Calculated properties

At the GGA-PBE level, hexagonal zirconium mononitride (#194) (+0.75% [11-20]/[0001] shear strain) (remark: doubtful) shows a mean Fermi velocity of 4.606 10⁵ m/s.

At the SevenNet-l3i5 (machine-learned potential) level, EuNiPdAl9 (P-6m2) shows a shear modulus (Hill average) of 24.17 GPa, a Young's modulus (Hill average) of 66.16 GPa, an elastic constant C11 of 125.5 GPa, an elastic constant C12 of 84.08 GPa, an elastic constant C13 of 63.00 GPa and an elastic constant C33 of 98.91 GPa.